{"formula": "amorphous InGaZnO₄ generated with a cooling rate of 3 K/ps", "case": "O atom (bonded to 1 In and 3 Ga at 1.91 to 2.30 Å), non-defective cell, melt-quench realization 7", "xc": "LAK on r2SCAN geometries", "remark": "such values missed their lab check; a learned potential made the glass", "¹⁷O NMR quadrupolar coupling parameter C_Q [MHz]": 2.61}
{"formula": "amorphous In-Ga-Zn oxide (In:Ga:Zn = 1:3:6)", "case": "O atom (bonded to 1 In, 1 Ga and 1 Zn; 2.43 Å from the defect) at interstitial H (charge -1; as a hydroxyl; nearest metals Zn at 2.5 Å, Ga at 2.5 Å, In at 2.6 Å, Zn at 2.6 Å and Zn at 2.9 Å)", "xc": "HSE06 on r2SCAN geometries", "remark": "such values missed their lab check; a learned potential made the glass; metals trap two of the electrons, and in HSE06 such forms are almost never as stable as charge +1; includes a lasting rearrangement of the glass", "¹⁷O NMR quadrupolar coupling parameter C_Q [MHz]": 4.68}
{"formula": "amorphous In-Ga-Zn oxide (In:Ga:Zn = 4:1:1)", "case": "O atom (bonded to 2 In, 1 Ga and 1 Zn; 2.52 Å from the defect) at an O vacancy holding one H (charge -1; as H on metal; the missing O was bonded to 2 In, 1 Ga and 1 Zn; nearest metals Zn at 1.8 Å, In at 1.8 Å, Zn at 2.5 Å, In at 2.7 Å and In at 3.5 Å)", "xc": "LAK on r2SCAN geometries", "remark": "such values missed their lab check; a learned potential made the glass; it may ionize in a larger cell; metals trap two of the electrons, and in HSE06 such forms are almost never as stable as charge +1; the sign means little, as η is near 1", "¹⁷O NMR quadrupolar coupling parameter C_Q [MHz]": 2.69}
{"formula": "a-In–Ga–Zn–O with cation ratio In:Ga:Zn = 2:1:1", "case": "O atom (bonded to 2 In and 2 Zn; 3.95 Å from the defect) at an O vacancy (charge 0; the missing O was bonded to 2 In and 1 Ga; nearest metals Ga at 1.6 Å, In at 1.9 Å, In at 2.6 Å, Zn at 2.7 Å and Zn at 2.9 Å)", "xc": "r²SCAN", "remark": "such values missed their lab check; a learned potential made the glass", "¹⁷O NMR quadrupolar coupling parameter C_Q [MHz]": -3.63, "asymmetry parameter η of the electric field gradient tensor": 0.84}
{"formula": "amorphous Ga-Zn oxide (Ga:Zn = 5:1)", "case": "O atom (bonded to 2 Ga and 1 Zn; 3.02 Å from the defect) at interstitial H (charge +1; as a hydroxyl; nearest metals Ga at 2.5 Å, Ga at 2.5 Å, Zn at 2.5 Å, Zn at 2.5 Å and Ga at 2.6 Å)", "xc": "r²SCAN", "remark": "such values missed their lab check; a learned potential made the glass; includes a lasting rearrangement of the glass", "¹⁷O NMR quadrupolar coupling parameter C_Q [MHz]": 5.16, "asymmetry parameter η of the electric field gradient tensor": 0.30}
{"formula": "amorphous oxide of In and Ga in the atomic ratio 1:1", "case": "O atom (bonded to 3 In and 1 Ga at 2.12 to 2.22 Å), non-defective cell, melt-quench realization 3", "xc": "HSE06 on r2SCAN geometries", "remark": "such values missed their lab check; a learned potential made the glass", "¹⁷O NMR quadrupolar coupling parameter C_Q [MHz]": 3.33}
{"formula": "amorphous-phase In₂O₃", "case": "O atom (bonded to 4 In at 2.10 to 2.38 Å), non-defective cell, melt-quench realization 2", "xc": "r2SCAN with semicore states", "remark": "such values missed their lab check; a learned potential made the glass; the sign means little, as η is near 1", "¹⁷O NMR quadrupolar coupling parameter C_Q [MHz]": -2.24}
{"formula": "a-In–Ga–Zn–O with cation ratio In:Ga:Zn = 1:2:1", "case": "O atom (bonded to 1 In and 2 Ga; 3.41 Å from the defect) at interstitial H (charge +1; as a hydroxyl; nearest metals Ga at 2.4 Å, In at 2.6 Å, In at 2.7 Å, In at 2.9 Å and In at 3.0 Å)", "xc": "LAK on r2SCAN geometries", "remark": "such values missed their lab check; a learned potential made the glass; the sign means little, as η is near 1", "¹⁷O NMR quadrupolar coupling parameter C_Q [MHz]": 2.80}